Computed values

MoSSe, v_S× center in a sheet, 36-atom supercell by PBEsol -> calculated max. energy gap near E_F 1.032 eV, calculated E_gap (HOMO-LUMO) 1.032 eV
YScInN3 [Imm2] by PBE (remark: without LO-TO splitting) -> ω_max(Γ) 516 1/cm
Cd2ZnHgSe4 [Pc] by r2SCAN (remark: doubtful: it includes the strain energy of another functional's geometry) -> mixing enthalpy with respect to Pmn21 CdHgSe2 and Pmn21 CdZnSe2 4.973 meV per atom
HfSe2, atomically thin sheet by PBE -> cell parameter a 3.772 Å, cell length b 6.522 Å, average nearest-neighbor distance 2.684 Å, geometric thickness (center to center of the outermost atoms) 3.146 Å, average nearest-neighbor distance around Se (CN = 3) 2.685 Å
InGaPAs [R3m] by r2SCAN+D3(BJ) -> average volume per atom 24 A^3/atom
PdPtGe2 [Pmn21], (100) surface, 5.5 Å film by PBEsol -> average nearest-neighbor distance 2.459 Å, distance between the top and bottom atomic planes of the slab 3.585 Å, shortest interatomic distance 2.444 Å
HgZnSe2 [R3m], Ga_Hg center, biaxially strained by -1% in the (0001) plane ({111} in cubic notation), substituted fraction 1/7 by PBEsol (remark: doubtful) -> ΔE_sub -0.3 eV
GaAl4Sb5 [Cm], Cd substituting for Al (site 1 of 2), 1 in 12 by PBE (remark: doubtful: it includes the strain energy of another functional's geometry) -> ΔE_sub 0.7 eV
GaScO3 [P3m1] by HSE06 -> calculated band gap 3.3 eV
Nb2CO [R-3m] by PBE -> near-Fermi-level density of states (DOS, window half-width ≈ 0.2 eV) 0.298 states/eV per atom
CuZnS2 [P3m1] by PET-OMat-S (machine-learned potential) (remark: without LO-TO splitting) -> ω_max(Γ) 308 1/cm
Cd4Ca4AsP3Cl4 [P-6m2] by revPBE (remark: doubtful: it includes the strain energy of another functional's geometry) -> mixing enthalpy with respect to P-6m2 CdCaAsCl and P-6m2 CdCaPCl 0.062 meV per atom
Sc2InAlN4 [Cm] by PBEsol0 -> calculated max. energy gap near E_F 3.107 eV, calculated E_gap (HOMO-LUMO) 3.107 eV
PdNiGe2 [Pmn21] by PBE -> near-Fermi-level density of states (DOS, window half-width ≈ 0.2 eV) 0.331 states/eV per atom
In4AsPO10 [P1] by HSE06 -> calculated band gap 2.8 eV
diamond-cubic Ge [Fd-3m], (001) surface, 9.9 Å film, hydrogen-capped by optB88-vdW -> calculated band gap 1.0 eV
Mg2Sb2SeS5, atomically thin sheet by PBE+D3 (remark: doubtful: it includes the strain energy of another functional's geometry) -> mixing energy relative to isostructural MgSbSe3 and MgSbS3 sheets 0.688 meV per atom
TaNbO5 [Pm] by HSE06@PBE -> calculated max. energy gap near E_F 3.638 eV, calculated E_gap (HOMO-LUMO) 3.638 eV
NiAg3, (111) film, about 9 Å thick by LDA (remark: doubtful) -> near-Fermi-level density of states (DOS, window half-width ≈ 0.2 eV) 0.530 states/eV per atom
SnNbVS6 [Cm] by PBE+D3(BJ) -> total magnetic moment per atom 0.1 μB per atom
Ge2SiC [Pmn21] by r2SCAN -> average volume per atom 15 A^3/atom
HfZrTi2O8 [Pmm2] by HSE06+D3(BJ) -> calculated max. energy gap near E_F 3.589 eV, calculated E_gap (HOMO-LUMO) 3.589 eV
Pd3In, (100)-oriented film, t_film ≈ 8 Å, surface ∥ parent {110}_tet by PW91 -> work function Φ 4.7 eV
HfTiS2Se2 [Pm] by LDA -> average volume per atom 20 A^3/atom